First-principles data

[rev-vdW-DF2] AlH2(N(CH3)3) adsorbed on Al-terminated RuAl(100): nearest surface Ru distance from adsorbate Al = 2.47 Å, shortest adsorbate-surface Al-Al bond length = 2.56 Å, nearest surface Al distance from adsorbate H = 1.87 Å, d(Al–N) in the adsorbate = 2.07 Å, d(C–N) in the adsorbate = 1.49 Å, d(Al–H) in the adsorbate = 1.73 Å
[rev-vdW-DF2] Al(Me-amd)(CH3)2 adsorbed on Ru(10-15), Me-amd: N,N'-dimethylacetamidinate (remark: some starts fell apart, so it may be short-lived): nearest surface Ru distance from adsorbate Al = 2.50 Å, nearest surface Ru distance from adsorbate C = 2.35 Å, nearest surface Ru distance from adsorbate N = 2.06 Å, largest Al-C bond length inside the adsorbate = 2.10 Å, d(Al–N) in the adsorbate = 2.04 Å, largest C-N bond length inside the adsorbate = 1.48 Å